Simulation summary

Compound, Functional, Nearest-neighbour P_ads–Co_surf distance [Å], d(P–H) in the adsorbate [Å]
PH3/CoAl(110) with mixed Al/Co termination, rev-vdW-DF2, 2.14, 1.43
PH3* on Si-terminated CoSi2(111), rev-vdW-DF2, 2.17, 1.43